Relaxed structures from a DFT study of Fe on Zr's site in free-standing monolayer 1T-ZrSe2

They can include metastable forms and reference structures, such as a clean host or a free molecule. Learned potentials proposed many of the starting structures, and made any amorphous part.

A slab (FeSe72Zr35, net moment 6 μB), relaxed in r2SCAN+rVV10:
108
Lattice="22.7573 0 0 -11.3786 19.7084 0 0 0 19" pbc="T T F"
Se 5.676 1.083 7.929
Se 9.478 1.084 7.931
Se 13.278 1.085 7.931
Se 17.08 1.083 7.926
Se 0.001 4.383 7.935
Se 3.778 4.375 7.927
Se 7.583 4.377 7.916
Se 11.379 4.376 7.916
Se 15.174 4.378 7.916
Se 18.981 4.375 7.925
Se -1.887 7.664 7.949
Se 1.887 7.665 7.949
Se 5.678 7.667 7.931
Se 9.479 7.666 7.915
Se 13.279 7.666 7.916
Se 17.079 7.667 7.932
Se -3.785 10.953 7.948
Se 3.785 10.954 7.949
Se 7.578 10.958 7.931
Se 11.38 10.953 7.916
Se 15.179 10.958 7.932
Se 5.684 14.242 7.95
Se 9.479 14.25 7.928
Se 13.279 14.251 7.929
Se -7.584 17.518 7.939
Se 0 17.51 7.948
Se 3.798 17.511 7.949
Se 7.584 17.516 7.936
Se 1.84 1.061 7.962
Se 20.92 1.06 7.96
Se 0 10.949 7.957
Se -5.686 14.243 7.95
Se -1.895 14.233 7.956
Se 1.896 14.233 7.957
Se -3.799 17.51 7.95
Se 11.38 17.584 7.963
Fe 0.001 -0.001 9.501
Zr 3.726 -0.002 9.504
Zr 7.559 0.001 9.501
Zr 11.378 0 9.5
Zr 15.198 0 9.5
Zr 19.029 0.002 9.497
Zr 1.861 3.225 9.499
Zr 20.892 3.226 9.496
Zr 5.665 3.272 9.473
Zr 9.474 3.281 9.48
Zr 13.28 3.279 9.48
Zr 17.087 3.275 9.47
Zr -3.778 6.547 9.5
Zr 0.001 6.544 9.528
Zr 3.779 6.546 9.5
Zr 7.577 6.566 9.478
Zr 11.379 6.57 9.476
Zr 15.179 6.568 9.48
Zr -1.897 9.846 9.521
Zr 1.898 9.845 9.522
Zr -5.689 9.854 9.5
Zr 5.689 9.854 9.5
Zr 9.481 9.862 9.478
Zr 13.275 9.864 9.48
Zr -3.801 13.142 9.52
Zr 0 13.139 9.524
Zr 3.801 13.142 9.523
Zr -7.599 13.161 9.501
Zr 7.6 13.162 9.5
Zr 11.377 13.165 9.473
Zr -5.71 16.436 9.53
Zr -1.903 16.429 9.52
Zr 1.903 16.428 9.52
Zr 5.711 16.436 9.528
Zr -9.515 16.481 9.503
Zr 9.515 16.484 9.501
Se -0.001 2.125 11.037
Se 9.482 5.475 11.043
Se 13.274 5.475 11.044
Se 11.378 8.759 11.043
Se -9.542 18.648 11.04
Se 9.538 18.647 11.037
Se 3.795 2.193 11.065
Se 7.581 2.198 11.052
Se 11.379 2.198 11.052
Se 15.178 2.199 11.05
Se 18.963 2.191 11.061
Se -1.9 5.457 11.072
Se 1.9 5.458 11.072
Se 5.694 5.467 11.051
Se 17.064 5.465 11.05
Se -3.8 8.75 11.069
Se 0 8.755 11.084
Se 3.801 8.751 11.07
Se 7.594 8.755 11.051
Se 15.164 8.755 11.052
Se -5.699 12.042 11.069
Se -1.9 12.042 11.083
Se 1.899 12.043 11.085
Se 5.701 12.041 11.07
Se 9.491 12.044 11.051
Se 13.266 12.044 11.052
Se -7.602 15.334 11.075
Se -3.795 15.33 11.084
Se 0 15.333 11.083
Se 3.796 15.332 11.084
Se 7.602 15.334 11.073
Se 11.377 15.325 11.065
Se -5.702 18.625 11.075
Se -1.899 18.624 11.069
Se 1.9 18.624 11.069
Se 5.703 18.626 11.072

A slab (FeSe72Zr35, charge +1, net moment 3 μB), relaxed in r2SCAN+rVV10:
108
Lattice="22.7573 0 0 -11.3786 19.7084 0 0 0 19" pbc="T T F"
Se 5.655 1.093 7.929
Se 9.471 1.094 7.936
Se 13.286 1.094 7.937
Se 17.102 1.092 7.932
Se 0.001 4.368 7.941
Se 3.773 4.352 7.932
Se 7.579 4.376 7.942
Se 11.378 4.379 7.941
Se 15.178 4.376 7.942
Se 18.985 4.352 7.933
Se -1.897 7.652 7.936
Se 1.897 7.652 7.936
Se 5.682 7.655 7.938
Se 9.482 7.665 7.941
Se 13.276 7.665 7.942
Se 17.074 7.656 7.938
Se -3.796 10.947 7.93
Se -0.001 10.945 7.924
Se 3.796 10.947 7.93
Se 7.591 10.959 7.936
Se 11.379 10.956 7.941
Se 15.167 10.959 7.936
Se -5.7 14.239 7.932
Se -1.901 14.237 7.923
Se 1.9 14.237 7.923
Se 5.7 14.24 7.933
Se 9.497 14.266 7.931
Se 13.259 14.267 7.929
Se -7.596 17.524 7.937
Se -3.803 17.526 7.933
Se 0.001 17.524 7.93
Se 3.803 17.527 7.934
Se 7.598 17.525 7.94
Se 1.744 1.007 8.038
Se 21.011 1.008 8.04
Se 11.378 17.695 8.036
Zr 3.807 0 9.504
Zr 7.592 0 9.499
Zr 11.38 0.001 9.498
Zr 15.17 0.003 9.502
Zr 18.954 0.002 9.51
Zr -1.9 3.291 9.512
Zr 1.898 3.296 9.509
Zr 5.687 3.283 9.51
Zr 9.481 3.288 9.505
Zr 13.274 3.287 9.506
Zr 17.068 3.287 9.508
Zr -3.794 6.571 9.502
Zr -0.001 6.57 9.495
Zr 3.794 6.572 9.503
Zr 7.587 6.568 9.505
Zr 11.379 6.57 9.508
Zr 15.169 6.57 9.506
Zr -5.689 9.853 9.498
Zr -1.895 9.856 9.491
Zr 1.894 9.856 9.49
Zr 5.69 9.854 9.497
Zr 9.484 9.852 9.505
Zr 13.273 9.855 9.506
Zr -7.583 13.135 9.497
Zr -3.791 13.14 9.489
Zr 0 13.139 9.484
Zr 3.791 13.139 9.489
Zr 7.585 13.136 9.497
Zr 11.377 13.141 9.508
Zr -9.476 16.411 9.507
Zr -5.69 16.425 9.49
Zr -1.897 16.421 9.488
Zr 1.895 16.422 9.49
Zr 5.686 16.424 9.489
Zr 9.47 16.417 9.511
Fe -11.375 19.7 9.5
Se 0.002 2.012 10.974
Se -9.637 18.703 10.972
Se 9.635 18.701 10.976
Se 3.788 2.183 11.07
Se 7.578 2.183 11.064
Se 11.378 2.186 11.065
Se 15.179 2.185 11.065
Se 18.97 2.186 11.073
Se -1.883 5.45 11.077
Se 1.882 5.449 11.077
Se 5.68 5.471 11.065
Se 9.479 5.473 11.07
Se 13.278 5.473 11.071
Se 17.077 5.471 11.066
Se -3.789 8.753 11.061
Se 0 8.757 11.057
Se 3.788 8.753 11.06
Se 7.582 8.762 11.064
Se 11.378 8.763 11.07
Se 15.176 8.762 11.065
Se -1.897 12.046 11.053
Se 1.896 12.045 11.053
Se -5.695 12.054 11.059
Se 5.694 12.053 11.058
Se 9.48 12.055 11.064
Se 13.278 12.054 11.063
Se -3.797 15.332 11.054
Se 0 15.329 11.052
Se 3.797 15.332 11.055
Se 11.381 15.337 11.069
Se -7.601 15.355 11.073
Se 7.6 15.354 11.075
Se -5.719 18.613 11.073
Se -1.907 18.613 11.059
Se 1.904 18.613 11.06
Se 5.718 18.614 11.074

A slab (FeSe72Zr35, charge +1, net moment 5 μB), relaxed in r2SCAN+rVV10:
108
Lattice="22.7573 0 0 -11.3786 19.7084 0 0 0 19" pbc="T T F"
Se 17.041 1.1 7.828
Se 20.915 1.064 7.839
Se 18.947 4.401 7.829
Se 9.456 1.086 7.938
Se 13.263 1.09 7.899
Se 3.781 4.337 7.936
Se 0.044 4.371 7.873
Se 7.562 4.365 7.94
Se 11.357 4.383 7.91
Se 15.147 4.395 7.871
Se -1.892 7.665 7.897
Se 1.904 7.653 7.91
Se 5.679 7.655 7.923
Se 9.472 7.672 7.924
Se 13.262 7.684 7.914
Se 17.066 7.679 7.903
Se 0.002 10.949 7.911
Se 3.797 10.947 7.912
Se -3.797 10.962 7.929
Se 7.59 10.963 7.924
Se 11.381 10.977 7.945
Se 15.165 10.977 7.945
Se -1.907 14.239 7.94
Se 1.898 14.232 7.91
Se 5.704 14.232 7.911
Se 9.515 14.264 7.939
Se -0.014 17.514 7.925
Se 3.795 17.515 7.896
Se 7.616 17.485 7.873
Se 5.617 1.053 8.008
Se -5.698 14.261 7.983
Se 13.276 14.317 8.013
Se -3.821 17.511 7.98
Se 1.789 0.973 8.072
Se -7.602 17.528 8.065
Se 11.431 17.673 8.074
Zr 18.981 0.035 9.321
Zr 20.839 3.252 9.322
Zr 17.061 3.29 9.404
Zr 7.576 0.004 9.522
Zr 11.378 0 9.484
Fe 22.74 0.009 9.489
Zr 1.871 3.244 9.5
Zr 5.67 3.265 9.524
Zr 9.473 3.287 9.493
Zr 13.27 3.285 9.453
Zr -0.005 6.547 9.46
Zr -3.786 6.564 9.456
Zr 3.783 6.55 9.487
Zr 7.576 6.565 9.488
Zr 11.374 6.572 9.48
Zr 15.169 6.574 9.455
Zr -1.891 9.848 9.473
Zr 1.899 9.845 9.475
Zr -5.689 9.855 9.49
Zr 5.69 9.853 9.482
Zr 9.481 9.863 9.491
Zr 13.269 9.862 9.501
Zr -3.791 13.135 9.518
Zr 0.005 13.136 9.481
Zr 3.802 13.141 9.475
Zr 15.164 13.145 9.529
Zr 7.598 13.156 9.489
Zr 11.386 13.164 9.529
Zr -1.892 16.424 9.516
Zr 1.904 16.422 9.471
Zr 5.706 16.439 9.46
Zr 9.504 16.465 9.501
Zr 3.801 19.706 9.454
Zr -5.682 16.421 9.586
Zr -9.459 16.46 9.698
Zr -7.607 19.669 9.696
Se -0.05 2.038 10.937
Se 18.974 2.184 10.94
Se 9.589 18.734 10.936
Se 11.391 2.194 11.04
Se 15.193 2.197 10.999
Se -1.896 5.402 10.984
Se 13.281 5.47 11.027
Se 17.073 5.452 11.001
Se -3.784 8.736 11.035
Se 0.001 8.739 11.031
Se 3.79 8.75 11.043
Se 15.175 8.745 11.046
Se 1.907 12.038 11.039
Se 5.696 12.051 11.044
Se 3.81 15.338 11.03
Se 1.92 18.619 11.032
Se 5.752 18.65 10.984
Se 3.77 2.231 11.124
Se 7.591 2.195 11.08
Se 1.869 5.453 11.05
Se 5.68 5.482 11.062
Se 9.481 5.477 11.052
Se 7.582 8.761 11.051
Se 11.374 8.756 11.056
Se -5.683 12.029 11.077
Se -1.879 12.027 11.055
Se 9.471 12.048 11.066
Se 13.272 12.037 11.086
Se -3.76 15.311 11.106
Se 0.024 15.323 11.054
Se 11.331 15.329 11.127
Se 7.591 15.365 11.051
Se -1.88 18.617 11.072
Se -7.558 15.3 11.168
Se -9.534 18.645 11.172
Se -5.649 18.606 11.166

A slab (FeSe72Zr35, charge +1, net moment 3 μB), relaxed in HSE06:
108
Lattice="22.7534 0 0 -11.3767 19.705 0 0 0 19" pbc="T T F"
Se 5.662 1.098 7.929
Se 9.472 1.095 7.942
Se 13.281 1.095 7.943
Se 17.09 1.096 7.932
Se 0.001 4.373 7.934
Se 3.781 4.354 7.93
Se 7.582 4.377 7.948
Se 11.377 4.378 7.948
Se 15.172 4.376 7.948
Se 18.971 4.355 7.928
Se -1.9 7.654 7.933
Se 1.9 7.655 7.934
Se 5.685 7.655 7.941
Se 9.48 7.663 7.948
Se 13.273 7.663 7.947
Se 17.068 7.655 7.939
Se -3.796 10.945 7.933
Se 0 10.946 7.927
Se 3.797 10.946 7.936
Se 7.589 10.955 7.942
Se 11.376 10.951 7.948
Se 15.163 10.955 7.94
Se -5.698 14.232 7.934
Se -1.898 14.233 7.928
Se 1.899 14.233 7.93
Se 5.698 14.233 7.938
Se 9.495 14.254 7.932
Se 13.256 14.253 7.929
Se -7.588 17.518 7.935
Se -3.797 17.524 7.936
Se 0.001 17.521 7.937
Se 3.798 17.523 7.938
Se 7.589 17.517 7.939
Se 1.757 1.015 8.031
Se 20.991 1.016 8.024
Se 11.375 17.674 8.03
Zr 3.821 0 9.497
Zr 7.596 0 9.5
Zr 11.378 0 9.502
Zr 15.161 0 9.502
Zr 18.937 0 9.499
Fe 22.747 0.002 9.499
Zr -1.909 3.305 9.495
Zr 1.909 3.309 9.499
Zr 5.689 3.285 9.514
Zr 9.481 3.289 9.51
Zr 13.272 3.288 9.51
Zr 17.063 3.286 9.514
Zr -3.796 6.575 9.497
Zr -0.001 6.571 9.482
Zr 3.797 6.577 9.498
Zr 7.588 6.567 9.509
Zr 11.377 6.568 9.51
Zr 15.165 6.567 9.508
Zr 9.484 9.849 9.509
Zr -5.688 9.851 9.498
Zr -1.893 9.856 9.489
Zr 1.893 9.855 9.49
Zr 5.688 9.853 9.501
Zr 13.269 9.851 9.508
Zr -7.579 13.127 9.498
Zr -3.788 13.138 9.49
Zr 0 13.136 9.491
Zr 3.788 13.138 9.493
Zr 7.58 13.128 9.502
Zr 11.376 13.135 9.515
Zr -9.468 16.396 9.496
Zr -5.687 16.42 9.483
Zr -1.896 16.416 9.492
Zr 1.894 16.417 9.494
Zr 5.684 16.42 9.488
Zr 9.465 16.399 9.503
Se 0 2.033 10.968
Se -0.001 8.753 11.05
Se -9.62 18.691 10.963
Se 9.616 18.689 10.971
Se 3.787 2.186 11.061
Se 7.578 2.182 11.064
Se 11.377 2.185 11.066
Se 15.176 2.183 11.065
Se 18.969 2.187 11.06
Se -1.881 5.451 11.065
Se 1.88 5.452 11.067
Se 5.677 5.473 11.063
Se 9.478 5.473 11.073
Se 13.275 5.473 11.072
Se 17.076 5.473 11.063
Se 3.786 8.749 11.058
Se -3.787 8.75 11.056
Se 7.58 8.76 11.065
Se 11.377 8.761 11.072
Se 15.174 8.76 11.064
Se -1.897 12.041 11.052
Se 1.896 12.041 11.053
Se 5.692 12.049 11.06
Se -5.693 12.05 11.057
Se 9.477 12.051 11.065
Se 13.277 12.051 11.063
Se -3.797 15.328 11.051
Se -0.001 15.326 11.054
Se 3.796 15.328 11.055
Se 11.379 15.332 11.062
Se -7.597 15.352 11.066
Se 7.596 15.35 11.071
Se -5.717 18.607 11.068
Se -1.907 18.61 11.06
Se 1.905 18.61 11.061
Se 5.716 18.609 11.07

A slab (FeSe72Zr35, charge +1, net moment 3 μB), relaxed in HSE06:
108
Lattice="22.7534 0 0 -11.3767 19.705 0 0 0 19" pbc="T T F"
Se 5.682 1.083 7.93
Se 9.481 1.081 7.931
Se 13.278 1.08 7.93
Se 17.078 1.08 7.928
Se 0.005 4.385 7.943
Se 3.779 4.378 7.933
Se 7.583 4.377 7.914
Se 11.379 4.372 7.909
Se 15.176 4.375 7.909
Se 18.981 4.376 7.927
Se 5.677 7.667 7.934
Se 9.478 7.665 7.909
Se 13.279 7.664 7.906
Se 17.082 7.667 7.927
Se 7.575 10.956 7.932
Se 11.378 10.951 7.908
Se 15.183 10.955 7.925
Se -5.676 14.24 7.95
Se 9.475 14.246 7.927
Se 13.282 14.246 7.924
Se -7.576 17.515 7.937
Se 7.582 17.513 7.94
Se 1.851 1.069 7.958
Se 20.91 1.066 7.958
Se -1.88 7.666 7.955
Se 1.889 7.666 7.959
Se 0.005 10.95 7.969
Se -3.777 10.953 7.952
Se 3.785 10.953 7.958
Se -1.889 14.23 7.966
Se 1.898 14.23 7.969
Se 5.682 14.239 7.957
Se -3.791 17.505 7.953
Se 0.004 17.503 7.955
Se 3.798 17.504 7.956
Se 11.378 17.571 7.955
Fe 0.007 0 9.497
Zr 3.727 0 9.5
Zr 7.56 0 9.501
Zr 11.379 0 9.501
Zr 15.199 0 9.501
Zr 19.032 0 9.501
Zr -1.86 3.226 9.5
Zr 1.864 3.226 9.506
Zr 5.67 3.272 9.471
Zr 9.477 3.279 9.474
Zr 13.283 3.279 9.471
Zr 17.089 3.271 9.467
Zr -3.776 6.545 9.498
Zr 0.002 6.544 9.536
Zr 3.782 6.545 9.506
Zr 7.579 6.565 9.475
Zr 11.38 6.568 9.464
Zr 15.18 6.565 9.468
Zr -1.894 9.844 9.528
Zr 1.9 9.844 9.532
Zr -5.685 9.853 9.496
Zr 5.691 9.852 9.504
Zr 9.482 9.861 9.471
Zr 13.277 9.861 9.467
Zr -3.797 13.14 9.525
Zr 0.003 13.136 9.537
Zr 3.804 13.14 9.532
Zr -7.595 13.16 9.494
Zr 7.601 13.159 9.501
Zr 11.379 13.161 9.464
Zr -5.707 16.433 9.529
Zr -1.9 16.426 9.528
Zr 1.906 16.426 9.53
Zr 5.713 16.433 9.534
Zr -9.512 16.479 9.495
Zr 9.517 16.48 9.501
Se 0.002 2.132 11.044
Se 7.585 2.2 11.048
Se 11.381 2.202 11.047
Se 15.175 2.201 11.046
Se 9.488 5.475 11.035
Se 13.275 5.475 11.031
Se 17.059 5.466 11.044
Se 7.6 8.752 11.048
Se 11.381 8.756 11.031
Se 15.162 8.752 11.042
Se 9.497 12.039 11.045
Se 13.265 12.039 11.041
Se -9.527 18.636 11.041
Se 9.534 18.639 11.041
Se 3.8 2.19 11.064
Se 18.959 2.192 11.061
Se -1.902 5.459 11.073
Se 1.905 5.459 11.076
Se 5.701 5.465 11.05
Se -3.801 8.749 11.068
Se 3.806 8.749 11.075
Se 0.002 8.754 11.092
Se -5.699 12.037 11.065
Se -1.899 12.04 11.091
Se 1.903 12.04 11.094
Se 5.706 12.038 11.073
Se -7.598 15.327 11.067
Se -3.794 15.328 11.087
Se 0.002 15.332 11.092
Se 3.799 15.329 11.092
Se 7.605 15.328 11.073
Se 11.381 15.32 11.057
Se -5.695 18.621 11.071
Se -1.896 18.623 11.07
Se 1.902 18.624 11.071
Se 5.701 18.624 11.073

A slab (FeSe72Zr35, net moment 4 μB), relaxed in HSE06:
108
Lattice="22.7534 0 0 -11.3767 19.705 0 0 0 19" pbc="T T F"
Se 17.027 1.101 7.836
Se 20.911 1.065 7.841
Se 18.938 4.409 7.838
Se 13.258 1.088 7.915
Se 3.787 4.342 7.949
Se 0.047 4.38 7.882
Se 11.355 4.381 7.923
Se 15.142 4.394 7.882
Se -1.892 7.668 7.916
Se 1.904 7.657 7.932
Se 5.678 7.656 7.94
Se 9.469 7.669 7.935
Se 13.26 7.68 7.922
Se 17.065 7.679 7.916
Se 0.003 10.949 7.938
Se 3.794 10.945 7.937
Se -3.792 10.961 7.948
Se 7.585 10.959 7.938
Se 1.896 14.227 7.937
Se 5.697 14.227 7.928
Se 9.51 14.254 7.945
Se -0.013 17.509 7.948
Se 3.789 17.51 7.913
Se 7.608 17.475 7.879
Se 5.623 1.054 8.016
Se 9.457 1.085 7.953
Se 7.565 4.366 7.953
Se 11.378 10.97 7.95
Se 15.166 10.972 7.951
Se -1.901 14.235 7.965
Se -5.69 14.255 7.993
Se 13.276 14.309 8.013
Se -3.813 17.506 7.994
Se 1.808 0.985 8.065
Se -7.593 17.521 8.07
Se 11.428 17.649 8.064
Zr 18.974 0.04 9.313
Zr 20.83 3.25 9.315
Zr 17.053 3.292 9.411
Fe -0.001 0.001 9.499
Zr 7.579 0.004 9.532
Zr 11.377 0 9.498
Zr 1.871 3.244 9.503
Zr 5.669 3.267 9.531
Zr 9.47 3.287 9.504
Zr 13.265 3.284 9.463
Zr -0.005 6.544 9.474
Zr -3.785 6.564 9.469
Zr 3.782 6.551 9.501
Zr 7.575 6.565 9.498
Zr 11.372 6.571 9.485
Zr 15.165 6.575 9.462
Zr -1.889 9.845 9.493
Zr 1.898 9.843 9.498
Zr -5.688 9.852 9.498
Zr 5.688 9.852 9.498
Zr 9.479 9.861 9.496
Zr 13.265 9.861 9.502
Zr -3.789 13.131 9.533
Zr 0.005 13.134 9.509
Zr 3.801 13.139 9.496
Zr 15.163 13.14 9.529
Zr 7.594 13.153 9.496
Zr 11.381 13.162 9.526
Zr -1.889 16.421 9.534
Zr 1.906 16.418 9.491
Zr 5.706 16.437 9.469
Zr 9.502 16.462 9.5
Zr 3.798 19.702 9.466
Zr -5.678 16.415 9.589
Zr -9.454 16.451 9.688
Zr -7.598 19.665 9.688
Se -0.051 2.055 10.939
Se 18.969 2.183 10.931
Se 9.57 18.72 10.936
Se 11.389 2.196 11.048
Se 15.188 2.199 11.004
Se -1.9 5.398 10.987
Se 13.277 5.471 11.03
Se 17.065 5.451 11.005
Se -3.789 8.735 11.045
Se -0.001 8.737 11.046
Se 15.169 8.744 11.047
Se 3.811 15.338 11.043
Se 1.919 18.619 11.044
Se 5.752 18.651 10.984
Se 3.772 2.229 11.122
Se 7.589 2.195 11.084
Se 1.868 5.452 11.056
Se 5.68 5.48 11.069
Se 9.481 5.478 11.057
Se 3.791 8.747 11.058
Se 7.583 8.759 11.058
Se 11.373 8.756 11.056
Se -5.687 12.027 11.081
Se -1.883 12.025 11.072
Se 1.908 12.036 11.059
Se 5.698 12.049 11.055
Se 9.471 12.047 11.066
Se 13.27 12.035 11.081
Se -3.765 15.31 11.114
Se 0.022 15.323 11.072
Se 11.331 15.323 11.119
Se 7.588 15.362 11.052
Se -1.881 18.617 11.082
Se -7.56 15.296 11.163
Se -9.535 18.641 11.159
Se -5.65 18.603 11.164

A slab (FeSe72Zr35, net moment 2 μB), relaxed in HSE06:
108
Lattice="22.7534 0 0 -11.3767 19.705 0 0 0 19" pbc="T T F"
Se 5.664 1.08 7.928
Se 9.474 1.085 7.939
Se 13.28 1.085 7.94
Se 17.088 1.079 7.93
Se 0 4.383 7.909
Se 3.782 4.364 7.91
Se 7.584 4.378 7.924
Se 11.377 4.377 7.928
Se 15.171 4.377 7.925
Se 18.972 4.365 7.911
Se -1.894 7.662 7.937
Se 1.894 7.663 7.937
Se 5.681 7.664 7.934
Se 9.479 7.669 7.932
Se 13.274 7.668 7.932
Se 17.073 7.664 7.934
Se -3.791 10.953 7.949
Se 0 10.95 7.949
Se 3.792 10.953 7.95
Se 7.584 10.963 7.946
Se 11.377 10.959 7.943
Se 15.169 10.963 7.945
Se 1.772 1.015 7.988
Se 20.979 1.015 7.986
Se -5.693 14.24 7.959
Se -1.897 14.233 7.957
Se 1.898 14.233 7.958
Se 5.693 14.24 7.961
Se 9.49 14.268 7.955
Se 13.263 14.269 7.954
Se -7.594 17.506 7.954
Se -3.801 17.51 7.955
Se 0.001 17.509 7.954
Se 3.802 17.51 7.957
Se 7.594 17.506 7.956
Se 11.376 17.665 8.036
Fe 0.001 0.001 9.498
Zr 3.752 -0.001 9.497
Zr 7.57 0.001 9.501
Zr 11.377 0 9.504
Zr 15.185 0 9.504
Zr 19.003 0.002 9.498
Zr 1.884 3.253 9.456
Zr 5.675 3.274 9.476
Zr 9.476 3.283 9.486
Zr 13.276 3.282 9.488
Zr 17.075 3.276 9.477
Zr 20.868 3.251 9.456
Zr 0 6.55 9.494
Zr -3.784 6.557 9.49
Zr 3.786 6.557 9.489
Zr 7.582 6.565 9.487
Zr 11.378 6.568 9.488
Zr 15.172 6.566 9.487
Zr -1.894 9.848 9.506
Zr 1.894 9.847 9.507
Zr -5.688 9.852 9.502
Zr 5.688 9.852 9.503
Zr 9.482 9.857 9.498
Zr 13.271 9.858 9.497
Zr -7.591 13.147 9.511
Zr -3.795 13.14 9.517
Zr 0 13.137 9.518
Zr 3.795 13.14 9.519
Zr 7.591 13.147 9.513
Zr 11.376 13.155 9.508
Zr -5.699 16.431 9.524
Zr -1.9 16.423 9.519
Zr 1.9 16.423 9.52
Zr 5.7 16.431 9.527
Zr -9.491 16.451 9.54
Zr 9.491 16.452 9.541
Se 0.001 2.04 10.963
Se 3.782 2.197 11.042
Se 7.574 2.194 11.048
Se 15.18 2.195 11.049
Se 18.973 2.197 11.043
Se -1.886 5.434 11.045
Se 1.886 5.434 11.044
Se 5.682 5.464 11.042
Se 9.478 5.472 11.048
Se 13.275 5.473 11.049
Se 17.071 5.464 11.043
Se -9.604 18.691 11.009
Se 9.606 18.69 11.008
Se 11.377 2.196 11.053
Se -3.792 8.742 11.058
Se 0 8.744 11.06
Se 3.792 8.741 11.058
Se 7.586 8.752 11.055
Se 11.377 8.756 11.056
Se 15.169 8.752 11.055
Se -5.697 12.042 11.069
Se -1.898 12.035 11.073
Se 1.898 12.035 11.074
Se 5.697 12.041 11.071
Se 9.483 12.044 11.066
Se 13.271 12.044 11.065
Se -7.596 15.342 11.089
Se -3.795 15.328 11.079
Se 0 15.327 11.078
Se 3.795 15.328 11.081
Se 7.597 15.342 11.091
Se 11.378 15.323 11.089
Se -5.715 18.625 11.071
Se -1.905 18.62 11.066
Se 1.904 18.62 11.068
Se 5.716 18.627 11.073

A slab (FeSe72Zr35, net moment 6 μB), relaxed in HSE06:
108
Lattice="22.7534 0 0 -11.3767 19.705 0 0 0 19" pbc="T T F"
Se 5.678 1.083 7.931
Se 9.478 1.084 7.934
Se 13.276 1.084 7.934
Se 17.075 1.083 7.931
Se 0 4.38 7.938
Se 3.777 4.375 7.929
Se 7.582 4.377 7.918
Se 11.377 4.376 7.919
Se 15.172 4.377 7.919
Se 18.977 4.375 7.931
Se -1.887 7.664 7.949
Se 1.887 7.664 7.948
Se 5.679 7.667 7.932
Se 9.478 7.666 7.92
Se 13.276 7.666 7.92
Se 17.075 7.667 7.933
Se 7.579 10.956 7.935
Se 11.377 10.951 7.921
Se 15.176 10.957 7.936
Se 9.477 14.246 7.934
Se 13.277 14.247 7.934
Se -7.581 17.513 7.941
Se 7.582 17.513 7.941
Se 1.846 1.065 7.96
Se 20.907 1.065 7.961
Se 0 10.949 7.958
Se -3.785 10.953 7.951
Se 3.786 10.953 7.951
Se -5.685 14.24 7.954
Se -1.896 14.231 7.96
Se 1.896 14.231 7.96
Se 5.685 14.24 7.954
Se -3.797 17.507 7.953
Se 0.001 17.507 7.951
Se 3.798 17.508 7.953
Se 11.377 17.57 7.957
Fe 0.001 0 9.502
Zr 3.726 0.001 9.501
Zr 7.559 0.001 9.501
Zr 11.377 0.002 9.5
Zr 15.196 0.001 9.502
Zr 19.028 0.002 9.501
Zr -1.862 3.227 9.501
Zr 1.861 3.227 9.5
Zr 5.667 3.272 9.471
Zr 9.474 3.281 9.478
Zr 13.279 3.28 9.479
Zr 17.085 3.274 9.472
Zr -3.777 6.546 9.498
Zr 0.001 6.547 9.521
Zr 3.779 6.546 9.497
Zr 7.577 6.566 9.478
Zr 11.377 6.569 9.477
Zr 15.177 6.567 9.479
Zr -1.896 9.847 9.519
Zr 1.897 9.847 9.519
Zr -5.688 9.853 9.5
Zr 5.689 9.853 9.499
Zr 9.48 9.861 9.481
Zr 13.274 9.863 9.482
Zr -3.801 13.142 9.522
Zr 0 13.14 9.523
Zr 3.801 13.141 9.522
Zr -7.598 13.161 9.503
Zr 7.599 13.16 9.503
Zr 11.376 13.163 9.475
Zr -5.709 16.435 9.53
Zr -1.903 16.428 9.521
Zr 1.902 16.428 9.521
Zr 5.709 16.435 9.53
Zr -9.515 16.481 9.503
Zr 9.513 16.482 9.504
Se 0.001 2.139 11.044
Se 7.58 2.201 11.048
Se 11.377 2.201 11.048
Se 15.174 2.202 11.048
Se 5.693 5.469 11.046
Se 9.481 5.476 11.04
Se 13.272 5.477 11.04
Se 17.061 5.469 11.047
Se 7.591 8.755 11.049
Se 11.377 8.759 11.042
Se 15.163 8.756 11.05
Se -9.529 18.643 11.043
Se 9.529 18.643 11.043
Se 3.797 2.195 11.06
Se 18.958 2.195 11.061
Se -1.899 5.464 11.068
Se 1.9 5.464 11.067
Se -3.798 8.752 11.065
Se 0.001 8.757 11.079
Se 3.799 8.752 11.064
Se -5.698 12.041 11.068
Se -1.898 12.042 11.081
Se 1.899 12.042 11.08
Se 5.698 12.041 11.067
Se 9.49 12.044 11.051
Se 13.264 12.043 11.051
Se -7.599 15.333 11.071
Se -3.793 15.331 11.082
Se 0.001 15.332 11.081
Se 3.795 15.33 11.082
Se 7.6 15.333 11.071
Se 11.377 15.325 11.063
Se -5.698 18.625 11.071
Se -1.898 18.624 11.066
Se 1.898 18.623 11.067
Se 5.698 18.625 11.071
